Calculated properties

We ran HISS on the (010) surface of Cd4HgSeTe4 [Cm, monoclinic] (thickness t = 4.5 Å) (remark: doubtful: it includes the strain energy of another functional's geometry) and found that its E_surf is 0.20 J/m2.
When the (10-10) surface of Al3Ru6TaTi2 [P-3m1, trigonal] (thickness t = 3.7 Å) is calculated with PBEsol, the workfunction is 4.35 eV.
When nickel incorporated on the iron sublattice (Ni_Fe) in AlCrFeHf [F-43m, cubic] (1 out of 8) is calculated with HSE06 (remark: doubtful), the calculated maximum bandgap in the neighbourhood of the Fermi energy is 0.624 eV, the calculated electronic gap between occupied and empty levels is 0.624 eV, the total magnetization of the cell is 26 μ_B and the maximum atom-resolved spin moment is 3.701 μ_B.
When the (100) surface of AlInSrTe4 [P4/nbm, tetragonal] (thickness t = 12.4 Å) is calculated with r²SCAN+rVV10, the ionization potential (IP) is 5.77 eV.
We ran rev-vdW-DF2 on AgAu2C6Na3 [C2/m, monoclinic] (remark: doubtful: it includes the strain energy of another functional's geometry) and found that its enthalpy of formation is 0.29 eV per atom.
When the (11-20) surface of BiK2Rb [P-6m2, hexagonal] (thickness t = 9.3 Å) is calculated with PBEsol (remark: doubtful), the workfunction is 2.68 eV.
We ran HSE06 on the (010) surface of V3C [Pnma] (9.8 Å film) (remark: doubtful: it includes the strain energy of another functional's geometry) and found that its E_surf is 3.13 J/m2.
When Au substituting for Al (site 1 of 2) in D022 TiAl3 [I4/mmm] (1 in 27) is calculated with vdW-DF2, the electronic density of states near the Fermi level (within about 0.4 eV) is 0.545 states/eV per atom.
When the (100) surface of B19 AuTi (thickness t = 18.4 Å) is calculated with PBEsol, the workfunction is 4.55 eV.
We ran PET-OMat-S (machine-learned potential) on Cu8GaIn3Sc2Ti2 [I4/mmm, tetragonal] and found that its average volume per atom is 16.2 Å³ per atom.
When the (010) surface of RuSiY [Pnma, orthorhombic] (thickness t = 6.4 Å) is calculated with PBEsol, the workfunction is 3.75 eV.
When the (100) surface of BaPt2Zn4 [P42/mnm, tetragonal] (thickness t = 7.9 Å) is calculated with HSE06, the calculated band gap is 0.00 eV.
When a neutral missing oxygen atom (v_O) (next to 2 Ti) in Ba3O9PbTi2 [P-3m1, trigonal] (supercell size: 30 atoms) is calculated with r2SCAN, the mean radial shift ⟨Δr⟩ of the defect's first neighbours (negative if inward) is -0.007 angstrom and the maximum change in position of a host atom is 2.608 angstrom.
When a neutral missing gallium atom (v_Ga) (next to 2 Ga) in Ga3PdSr3 [P-1, triclinic] (supercell size: 28 atoms) is calculated with HSE06, the electronic density of states near the Fermi level (within about 0.4 eV) is 0.555 states/eV per atom.
When BaPd6Sb4 [P-6m2, hexagonal] is calculated with HSE06, the electronic density of states near the Fermi level (within about 0.4 eV) is 0.365 states/eV per atom.
We ran PBEsol on neutral hafnium on the scandium site (Hf_Sc) (next to 12 Al and 4 Sc) in Al8HfSc3 [Cm, monoclinic] (36-site supercell, all Δμ = 0 relative to the elemental phases) and found that its formation energy is 0.15 eV.